First-principles data

compound; space group; functional; result
Mn2O3Br; R-3m; PBE; mean atomic volume 13.6 Å³ per atom
Na2Cu2TiS4; P42/mcm; HSE06; calculated direct gap Eg^dir 2.33 eV